Computed values

| formula | space group | method | result |
|---|---|---|---|
| ZnBeSe2 | #8 | r2SCAN | calculated V(∂E_g^dir/∂V) -5.06 eV; hydrostatic bulk modulus 71.8 GPa |
| WBr3Cl | #2 | r2SCAN+U+rVV10 | splitting between the top valence band and the next same-spin band 0.19 eV |
| Ba4YMo3O12 | #71 | r2SCAN+U | energy above the convex hull 17 meV per atom; density 6.51 g/cm³ |
| InIrSe3 | R-3 | r2SCAN+rVV10 | E_f -0.46 eV/atom |